First-principles data

Compound; Symmetry; Method; Result
delta-Al(OH)₃; -; r2SCAN; "3p orbital population per Al atom (occupied states) 0.7; occupied Al 3p band centre relative to the VBM -3.78 eV; 2p orbital population per O atom (occupied states) 5.1; occupied O 2p band centre relative to the VBM -2.73 eV; 1s orbital population per H atom (occupied states) 0.3; occupied H 1s band centre relative to the VBM -5.33 eV"
VMo₅Al₂; P4̄m2; r2SCAN; "3d orbital population per V atom (occupied states) 3.9; centroid of the occupied V 3d PDOS (E_F = 0) -1.69 eV; 4d orbital population per Mo atom (occupied states) 5.3; centroid of the occupied Mo 4d PDOS (E_F = 0) -2.48 eV; 3p orbital population per Al atom (occupied states) 2.2; centroid of the occupied Al 3p PDOS (E_F = 0) -3.02 eV"
Rh₃Sn₂Sb₂; P2₁/c; r2SCAN; "4d orbital population per Rh atom (occupied states) 8.5; centroid of the occupied Rh 4d PDOS (E_F = 0) -2.76 eV; 5s orbital population per Sn atom (occupied states) 1.5; centroid of the occupied Sn 5s PDOS (E_F = 0) -7.40 eV; 5p orbital population per Sn atom (occupied states) 2.4; centroid of the occupied Sn 5p PDOS (E_F = 0) -3.09 eV"
K₃EuSi₃O₈(OH)₂; Pnma; r2SCAN; "3p orbital population per K atom (occupied states) 6.0; occupied K 3p band centre relative to the VBM -12.12 eV; 5d orbital population per Eu atom (occupied states) 1.2; occupied Eu 5d band centre relative to the VBM -2.91 eV; 4f orbital population per Eu atom (occupied states) 6.2; occupied Eu 4f band centre relative to the VBM -0.72 eV"